Calculated properties

TASK predicts that ScYAl<sub>2</sub>N<sub>4</sub> in P2/m has a calculated smallest valence-to-conduction band gap at the same k-point of 1.509 eV.
r²SCAN+rVV10 predicts that SrPbTeO<sub>6</sub> in P312 (under +1.5% shear between [0001] and [11-20]) has a strain energy of 0.430 meV/atom and a shear stress of 0.605 GPa.